DFT results

amorphous oxide of In and Zn in the atomic ratio 5:1, In atom (with a share of the trapped electrons; neighbours O at 2.10, 2.13, 2.17 and 2.22 Å; nearest metal Zn at 2.98 Å; 1.97 Å from the defect) at an O vacancy (charge 0; the missing O was bonded to 3 In and 1 Zn; nearest metals In at 2.0 Å, In at 2.2 Å, In at 2.5 Å, Zn at 3.3 Å and In at 3.5 Å) by HSE06 on r2SCAN geometries (remark: such values missed their lab check, which had only other elements; a learned potential made the glass; it may ionize in a larger cell) -> ¹¹⁵In quadrupolar coupling constant C_Q 198 MHz, quadrupole asymmetry parameter η 0.13